## Ag2FeGeS4 (No. 121)
r2SCAN meta-GGA results
mean local plus induced spin moment per Fe atom: 4 Bohr magnetons

## Co(BC4N4)2·2H2O (No. 5)
r2SCAN+rVV10 results
magnetization M: 0.12 Bohr magnetons per atom

## CaMg2Pd4Sn (No. 166)
r2SCAN meta-GGA results
formation enthalpy: -0.65 eV atom⁻¹

## CuGaMg (No. 62)
r2SCAN meta-GGA results
mean Bader charge on magnesium atoms: 1.58 e
mean Bader charge on copper atoms: -1.08 e
mean Bader charge on gallium atoms: -0.51 e

## Mn3NiP2 (No. 26)
r2SCAN meta-GGA results
remark: metallic, and in good metals electrons carry most of the heat
bulk modulus divided by modulus of rigidity: 1.44
speed of longitudinal sound waves: 5.51 km/s
vt: 3.31 km/s
average elastic wave velocity vm: 3.66 km/s
TD: 468 K
κ_min: 1.2 W m⁻¹ K⁻¹

## Ca4Ga12Ir (No. 229)
r2SCAN meta-GGA results
perceptual lightness L*: 83
CIELAB a*: 1
CIELAB b*: 0.00
chroma (C*ab): 1

## Rh6TiZn5 (No. 65)
r2SCAN meta-GGA results
remark: metallic, and in good metals electrons carry most of the heat
bulk modulus divided by modulus of rigidity: 2.41
speed of longitudinal sound waves: 5.52 km/s
vt: 2.86 km/s
average elastic wave velocity vm: 3.20 km/s
TD: 400 K
κ_min: 1.1 W m⁻¹ K⁻¹

## Li5Pd6Ge (Cmmm)
r2SCAN meta-GGA results
unscreened Drude ħω_p: 4.97 eV
smallest eigenvalue of the unscreened plasma frequency tensor: 4.61 eV
localized surface plasmon resonance quality factor −ε1/ε2 at 633 nm: 0.63
solar absorptance of an opaque sample: 33 %
visible light transmittance of a 10 nm film: 29 %
width of the energy range where the principal components of Re ε differ in sign: 0.00 eV

## Cu2GeTe4Zn (No. 121)
r2SCAN+rVV10 results
real part of the dielectric function at 633 nm: 9.3
ε2 at 633 nm: 4.1

## InSeY3 (No. 62)
r2SCAN+rVV10 results
Vzz at the In nucleus: 11.4 ×10²¹ V/m²
In quadrupolar asymmetry parameter ηQ: 0.55
modulus of the indium nuclear quadrupole coupling e²Qq/h: 213 MHz
highest ν_NQR(In): 34.5 MHz
Vzz at the Se nucleus: 1.19 ×10²¹ V/m²
Se quadrupolar asymmetry parameter ηQ: 0.95

## IrPt2Se6 (No. 12)
r2SCAN+rVV10 results
intensity reflection coefficient at 450 nm: 41 %
intensity reflection coefficient at 550 nm: 41 %
intensity reflection coefficient at 633 nm: 40 %
intensity reflection coefficient at 650 nm: 40 %

## NaGaBr3 (P21/m)
r2SCAN+rVV10 results
volume: 30.1 Å³ per atom